Computed values

compound & symmetry & system & theory & result \\
\hline
CaCoNiGe2 & I-4m2 & -1% biaxial strain parallel to (001) & PBEsol+DMFT & largest lasting magnetic moment of any d shell in the paramagnetic regime 0.332 Bohr magnetons; maximum instantaneous local moment of a d shell 1.416 Bohr magnetons; effective mass enhancement 1.415 \\
CrTa2NbN4 & R3m & - & PBEsol+DMFT & largest lasting magnetic moment of any d shell in the paramagnetic regime 2.533 Bohr magnetons; maximum instantaneous local moment of a d shell 2.849 Bohr magnetons \\
VSnNbS6 & R3 & - & PBEsol+DMFT & largest lasting magnetic moment of any d shell in the paramagnetic regime 0.966 Bohr magnetons; maximum instantaneous local moment of a d shell 1.973 Bohr magnetons \\
MnCu4S5 & I-4 & +2% biaxial (001) strain at constant perpendicular cell length & PBEsol+DMFT & largest lasting magnetic moment of any d shell in the paramagnetic regime 1.626 Bohr magnetons; maximum instantaneous local moment of a d shell 2.510 Bohr magnetons; effective mass enhancement 2.961 \\
Mn3CuAl4 & Pmmm & -1.2% biaxial strain in the (001) plane & PBEsol+DMFT & largest lasting magnetic moment of any d shell in the paramagnetic regime 1.942 Bohr magnetons; maximum instantaneous local moment of a d shell 2.546 Bohr magnetons; effective mass enhancement 3.538 \\
Mn5CuGe2 & Amm2 & uniaxially strained by -3% along [010], zero transverse strain & PBEsol+DMFT & largest lasting magnetic moment of any d shell in the paramagnetic regime 2.768 Bohr magnetons; maximum instantaneous local moment of a d shell 3.138 Bohr magnetons \\
WMo2O8 & P-3m1 & - & PBEsol+DMFT & largest lasting magnetic moment of any d shell in the paramagnetic regime 0.125 Bohr magnetons; maximum instantaneous local moment of a d shell 1.594 Bohr magnetons; effective mass enhancement 1.074 \\
V3Mo3Sb2 & R32 & - & PBEsol+DMFT & largest lasting magnetic moment of any d shell in the paramagnetic regime 0.179 Bohr magnetons; maximum instantaneous local moment of a d shell 1.889 Bohr magnetons; effective mass enhancement 1.223 \\